Simulation summary

crystal & symmetry & system & functional & remark & Marcus capture barrier (electron capture at charge +2) [eV] & Marcus capture barrier (hole capture at charge +1) [eV] \\
\hline
4H-SiC & P63mc & F on C's site next to a vacancy of C, on the hexagonal site of C and the quasi-cubic site of C, net spin 1 μB at charge +2 and 0 μB at charge +1, in a metastable form at charge +2 & HISS & it has rearranged away from the named sites; such barriers missed their lab check, and real ones can be far lower & 1.32 & 0.03 \\